PBEsol ΔSCF on r²SCAN+rVV10 geometries predicts that an O atom (in a molecule with no bond to the surface; bonded to C and Si; one of 3 alike) of intact adsorbed (3-aminopropyl)triethoxysilane on low-cristobalite SiO2 (101) facet carrying trimethylsilyloxy groups at 2.4/nm² and OH at 2.4/nm² (coverage 0.61 per nm²) (remark: its lab check passed, but had no case like this; one of several forms of this termination) has a core-level O 1s binding energy (from the vacuum level of the adsorbate-free surface, calibrated to one measured line) of 537.04 eV and a core-level O 1s binding-energy shift (relative to the substrate's own line) of -0.18 eV. RPBE on rescaled rev-vdW-DF2 geometries predicts that Rh in place of one Ru atom 3.9 Å below the stepped Ru(10-15) surface (remark: the same calculation in rev-vdW-DF2 missed its lab check on pure metals) has a substitution energy (Rh taken from solid Rh, Ru returned to solid Ru) of -0.01 eV. r2SCAN meta-GGA predicts that an O atom (bonded to 2 Ga and 1 Zn; 2.53 Å from the defect) at an O vacancy holding one H (charge +1; as H on metal; the missing O was bonded to 1 Ga and 2 Zn; nearest metals Zn at 2.0 Å, Ga at 2.1 Å, Zn at 2.3 Å, Ga at 2.9 Å and Ga at 3.2 Å) in amorphous Ga-Zn oxide (Ga:Zn = 1:1) (remark: such values missed their lab check; a learned potential made the glass) has a quadrupole coupling C_Q of ¹⁷O of 5.65 MHz and a field-gradient asymmetry η of 0.29. DFT-LDA gives monoclinic (P21/c) Hf0.5Zr0.5O2 with La on 12.5% of the cation sites and compensating vacancies on 3.12% of the O sites (clamped to the polar phase's (001) plane at 0% biaxial strain, in its own lowest orientation, one quasi-random Hf14Zr14La4O62 cell) (remark: not checked against measurements) an energy relative to the polar Pca21 film of 7.1 meV per formula unit. HSE06 hybrid DFT predicts that N substituting for O neighboring N substituting for O in cubic yttria (charge +1, spin 1/2, about C2 symmetry, nucleus: Y with 5 O at 2.23 to 2.30 Å and 1 N at 2.46 Å, 2.46 Å from the atom with the most spin, mean of 4 alike) (remark: the isotropic part lacks core polarization) has a principal ⁸⁹Y hyperfine value (smallest in size) of -20.1 MHz, a principal ⁸⁹Y hyperfine value (middle in size) of -20.2 MHz and a principal ⁸⁹Y hyperfine value (largest in size) of -27.9 MHz. optB86b-vdW on r²SCAN geometries gives Au diffusion via vacancies in Zr (zirconium) (P63/mmc, hexagonal) (on Zr's site, paired with a vacancy of Zr) (remark: not checked against measurements) a migration barrier (within the (001) plane) of 0.88 eV, a upper bound on the migration barrier (in all three dimensions) of 0.97 eV, a top of the highest hop in which the guest moves (above the lowest guest-vacancy pair) of 0.88 eV and a solute-vacancy binding energy (positive if they attract) of 0.12 eV. r²SCAN+rVV10 gives a short-circuited RuAl(110)/Hf0.5Zr0.5O2(001)/RuAl(110) capacitor with a ferroelectric Pca2_1 film (8 cation planes thick, ordered alloy, CsCl-type RuAl strained to fit the film, abrupt single-domain model, polarization counted from cubic fluorite, with 1/2 O added for each outermost cation at its top interface, polarized toward the top interface, at the interface that the polarization points away from) (remark: not checked against measurements) an areal density of contacts from the film's O to the electrode's Al of 7.6 per nm², a shortest length of contacts from the film's O to the electrode's Al of 1.83 Å, a mean length of contacts from the film's O to the electrode's Al of 1.86 Å, an areal density of contacts from the film's O to the electrode's Ru of 11.4 per nm², a shortest length of contacts from the film's O to the electrode's Ru of 2.13 Å and a mean length of contacts from the film's O to the electrode's Ru of 2.22 Å. r2SCAN meta-GGA gives an O atom (bonded to 1 In and 2 Ga; 3.12 Å from the defect) at interstitial H (charge -1; as H on metal; nearest metals Ga at 1.5 Å, Ga at 2.3 Å, Ga at 2.9 Å, Ga at 3.3 Å and In at 3.4 Å) in amorphous In-Ga mixed oxide with a molar In-to-Ga ratio of 1:5 (remark: not checked against measurements; a learned potential made the glass; usually not the lowest form at this charge; without the cell's charged background, about 0.2 eV higher per unit of positive charge; with the core hole its sign may differ) an initial-state O 1s binding-energy shift (relative to its element's mean in the defect-free film) of -0.02 eV and an initial-state O 1s binding-energy shift (relative to the same atom without the defect) of 0.10 eV. r²SCAN+rVV10 predicts that the etch step *GaF + HCl(g) → *GaF-Cl + H (on 1 N) (HCl splitting its H-Cl bond) on GaN(10-10), with one F on each top Ga and one H on each top N (0.99 nm² cell) has a change in the cell's outward dipole (with the products adsorbed, from the surface before the step) of 0.14 e Å. r2SCAN meta-GGA gives interstitial O near the interface of amorphous HfO2 on amorphous SiO2 (3.4 Å into the amorphous HfO2 from interface 2, bonded to 2 O at charge +2, bonded to 4 Hf at charge -2) (remark: one site in one model; includes a wider rearrangement of the stack; the defect moves or rebonds away from this site; the same calculation in HSE06 missed its lab check) an effective correlation energy U (charge -1) of -0.78 eV. RPBE//rev-vdW-DF2 gives SiH2SiH2 adsorbed on Ni-terminated δ-Ni2Si(100) (axes b < a < c) precovered with 2.9 PF3 per nm² (1.05 nm² cell) (remark: the same calculation in rev-vdW-DF2 missed its lab check on clean surfaces; the layer rearranges into a higher form than its reference, and a lower one may exist) a formation energy (against SiH4(g) and H2(g)) of -1.16 eV and a change in adsorption energy from the clean surface (positive if weaker) of 0.52 eV. RPBE//rev-vdW-DF2 predicts that the reaction cyclo[CCHCHCHCH]* → CHCHCHCHC* on Si/Ti-terminated C54-TiSi2(131) (axes a < b < c) has an activation barrier from the adsorbed reactant of 1.75 eV. detailed balance with unit sticking on rev-vdW-DF2 gives Al(N(CH3)2)3 adsorbed on Al/Cu-terminated θ-CuAl2(101) (remark: this method missed its lab check on binding energies) a log10 of the desorption rate constant in s⁻¹ (200 °C) of -5.8, a log10 of the desorption rate constant in s⁻¹ (300 °C) of -1.6 and a log10 of the desorption rate constant in s⁻¹ (400 °C) of 1.4. ωB97X-D3(BJ) predicts that gaseous ScCp2H⁺ (doublet, rearranged, cation of: bis(cyclopentadienyl)hydridoscandium) has a zero-point energy of 4.883 eV. ωB97X-D3(BJ) predicts that the product complex of the gas-phase ligand exchange Nb((CH3)3CN)(N(CH3)2)3 + BCl3 → Nb((CH3)3CN)(N(CH3)2)2Cl + BCl2N(CH3)2 (singlet) has a B-N distance (bond that the reaction forms) of 1.57 Å and a B-N Mayer bond order (bond that the reaction forms) of 0.83. binary-encounter-Bethe (BEB) theory on G0W0 levels//ωB97X-D3(BJ) predicts that gaseous RhBr4 (name: rhodium tetrabromide) (remark: not checked against measurements) has a total electron-impact ionization cross section at 10 eV of 0.0387 Å², a total electron-impact ionization cross section at 12 eV of 1.38 Å², a total electron-impact ionization cross section at 15 eV of 5.07 Å², a total electron-impact ionization cross section at 20 eV of 10.7 Å², a total electron-impact ionization cross section at 30 eV of 17.4 Å² and a total electron-impact ionization cross section at 50 eV of 22.1 Å². HSE06 hybrid DFT predicts that Ti on Ga's site next to interstitial O in β-Ga2O3 (C2/m) (charge 0, spin 1/2, on the Ga site with 6 O at a mean 2.00 Å, about C1 symmetry, nucleus: O with 1 Ti at 1.93 Å, 1 O at 1.97 Å and 1 Ga at 2.01 Å, part of the defect and with the most spin) (remark: this charge is never the stable one) has a net p spin on the atom (in its PAW sphere) of 0.545 electrons. PBEsol on HSE06 geometries gives interstitial H neighboring O substituting for P in zincblende gallium(III) phosphide (F-43m, cubic) (charge +1, spin 1/2, about Cs symmetry, nucleus: Ga with 4 P at 2.35 to 2.36 Å, 3.73 Å from the atom with the most spin, mean of 2 alike) (remark: this charge is never the stable one; the isotropic part lacks core polarization) an isotropic ⁶⁹Ga hyperfine coupling a of 65.3 MHz and an axial ⁶⁹Ga hyperfine coupling b (A∥ = a + 2b) of 4.59 MHz. PBEsol on r²SCAN geometries gives interstitial Rh diffusion in CoSi2 (cobalt disilicide) (Fm-3m, cubic) (remark: not checked against measurements) a migration barrier (in all three dimensions) of 2.62 eV and a solution energy at the highest saddle (against bulk Rh) of 1.81 eV. binary-encounter-Bethe (BEB) theory on Hartree-Fock orbitals with an ωB97M-V threshold gives gaseous SiMe3Cl (name: chlorotrimethylsilane) (remark: this method missed its lab check) a peak total electron-impact ionization cross section of 15.0 Å². HSE06 on r²SCAN geometries predicts that an O atom (neighbours Zn at 1.98 Å (which has 4 O), Zn at 2.02 Å (4 O), Zn at 2.02 Å (4 O), In at 2.13 Å (4 O); 4.78 Å from the defect) at an O vacancy holding one H (charge 0; as H on metal; the missing O was bonded to 1 In and 3 Zn; nearest metals Zn at 1.9 Å, Zn at 2.2 Å, Zn at 2.2 Å, In at 2.7 Å and Zn at 3.1 Å) in amorphous In-Zn mixed oxide with a molar In-to-Zn ratio of 1:5 (remark: not checked against measurements; a learned potential made the glass; it may ionize in a larger cell; this form is never the stable one in HSE06) has an isotropic ¹⁷O hyperfine coupling of -41.6 MHz, a principal ¹⁷O hyperfine value (smallest in size) of -32.1 MHz, a principal ¹⁷O hyperfine value (middle in size) of -32.3 MHz and a principal ¹⁷O hyperfine value (largest in size) of -60.4 MHz. RPBE on r²SCAN geometries gives interstitial La in WN (tungsten mononitride) (Pm-3m, cubic) (remark: not checked against measurements; a lower resting form isn't counted) a solution energy (against bulk La) of 3.83 eV. r²SCAN on r²SCAN+rVV10 geometries predicts that a surface Ti atom (bonded to 5 N, and to O of the adsorbate; 0.1 Å above the adsorbate-free surface's top heavy atom) beside reacted SOCl2 (split into OS (on Ti) and 2 × Cl (on Ti)) on clean TiN(100) (coverage 0.86 per nm²) (remark: other products may be lower) has a Bader charge of Ti (ground state) of 1.99 e and a Bader charge of Ti (with the core hole, counting its charge) of 1.64 e. TASK on r²SCAN geometries predicts that Pmc21 MgZnO2 doped with 1.3×10^21 cm^-3 Mo on Zn sites (6.25% substitution) (ordered alloy, periodic array of neutral dopants, at the undoped r2SCAN lattice, site symmetry 1, no spin-orbit coupling) (remark: not checked against measurements; another form is close in energy, and other methods may prefer it) has a calculated mean energy of the third-lowest majority-spin impurity band in the gap (above the valence band edge) of 2.87 eV, a calculated bottom of the third-lowest majority-spin impurity band in the gap (above the valence band edge) of 2.80 eV, a calculated top of the third-lowest majority-spin impurity band in the gap (above the valence band edge) of 2.89 eV, a filling of the third-lowest majority-spin impurity band in the gap of 100 %, a share on Mo of the third-lowest majority-spin impurity band in the gap of 60 % and a share on Mo's neighbors of the third-lowest majority-spin impurity band in the gap of 22 %.